First-principles data

- monoclinic Co4Pd2PtMn2 (C2/m): SevenNet-l3i5 (machine-learned potential) bulk elastic modulus 158 GPa
- monoclinic Zr5TaSb2 (C2/c), neutral antisite antimony on the tantalum sublattice, 32-atom supercell, referenced to the pure elements: PBEsol energy of formation -2.07 eV
- HfIrCoAl (F-43m), (110) surface, 4.3 Å film: PET-OMat-S (machine-learned potential) surface energy γ 1.75 J/m²
- rhombohedral HgGa4Sb4Te (R3m): PBEsol (remark: without LO-TO splitting) ω_max(Γ) 216 cm⁻¹
- trigonal TaNbW2Se8 (P3m1), neutral selenium vacancy defect (site 1 of 8), 36-atom supercell, referenced to the pure elements: OFR2 (remark: doubtful: it includes the strain energy of another functional's geometry) energy of formation 2.49 eV
- (101)-oriented tetragonal MgZr3Co2 surface (P4/mmm), 5.9 Å thick: PBEsol work function φ 3.80 eV
- tetragonal Zr5S4 (I4/m): r2SCAN E_f -1.46 eV atom⁻¹
- hexagonal Ni2AsSe2 (P63/mmc), two-dimensional structure, thickness of 2 layers: LDA electronic density of states near the Fermi level (within about 0.2 eV) 0.574 states/eV per atom
- rhombohedral ScPt4Al3 (R-3m), neutral antisite platinum on the scandium sublattice, 32-atom supercell, referenced to the pure elements: optB88-vdW (remark: doubtful: it includes the strain energy of another functional's geometry) energy of formation 2.12 eV
- wurtzite zinc sulfide (P63mc), substitutional hafnium impurity at the zinc site, 1-in-18 replacement: AM05 (remark: doubtful: it includes the strain energy of another functional's geometry) energy of substitution 1.79 eV
- CaAuAl (P4/nmm), (100) surface, 10.7 Å film: HSE06 (remark: doubtful: it includes the strain energy of another functional's geometry) surface energy γ 0.95 J/m²
- (110)-oriented orthorhombic RhSn4 surface (Ccce), 11.1 Å thick: mTASK electronic density of states near the Fermi level (within about 0.2 eV) 0.328 states/eV per atom
- rhombohedral RuTlF6 (R-3), substitutional cobalt impurity at the ruthenium site, 1-in-4 replacement: MS0 net magnetic moment of the simulation cell (spin only) 11 μ_B, largest atomic spin magnetic moment 2.147 μ_B
- tetragonal ScHfGa6 (P4/mmm), neutral gallium vacancy defect (next to 8 Ga and 4 Sc), 32-atom simulation cell: HSE06 electronic density of states near the Fermi level (within about 0.4 eV) 0.283 states/eV per atom
- Cd3HgTe4 (Amm2), S substituting for Te (next to 4 Cd), 1 in 16: PET-OMat-S+D3(BJ) (machine-learned potential) energy of substitution -0.50 eV
- rhombohedral Al6C3N2 (R-3m), substitutional niobium impurity at the aluminum site (next to 1 N), 1-in-24 replacement: r2SCAN a 3.270 Å, unit-cell parameter c 40.32 Å, average distance from the dopant atom to the nearest neighboring atom 1.925 Å, change in average atomic volume 1.005 %
- Cr3Rh4 (I4/mmm): PBEsol electronic density of states near the Fermi level (within about 0.2 eV) 0.972 states/eV per atom
- cubic V6SnGe (Pm-3), neutral tin vacancy defect, 32-atom simulation cell: PBEsol electronic density of states near the Fermi level (within about 0.4 eV) 1.383 states/eV per atom
- (10-10)-oriented rhombohedral Sc2SiTe surface (R-3m), 3.4 Å thick: PBEsol (remark: doubtful) work function φ 4.32 eV
- tetragonal Ir2PtCuAl8 (P422), neutral iridium vacancy defect (next to 8 Al and 2 Cu), 24-atom simulation cell: SCAN electronic density of states near the Fermi level (within about 0.4 eV) 0.388 states/eV per atom
- tetragonal Ta2MoZn (P4/mmm), substitutional gallium impurity at the zinc site, 1-in-8 replacement: SG4 electronic density of states near the Fermi level (within about 0.4 eV) 0.482 states/eV per atom
- alpha-magnesium sesquicarbide, substitutional bromine impurity at the magnesium site, 1-in-16 replacement: PBEsol energy of substitution 3.57 eV
- (100)-oriented tetragonal Nb3Si2 surface (P4/mbm), 10.1 Å thick: HSE06 (remark: doubtful: it includes the strain energy of another functional's geometry) surface energy γ 2.72 J/m²
- trigonal HfZr3Zn8 (P3m1), neutral zirconium vacancy defect (next to 1 Hf, 12 Zn and 3 Zr), 36-atom simulation cell: LDA electronic density of states near the Fermi level (within about 0.4 eV) 0.866 states/eV per atom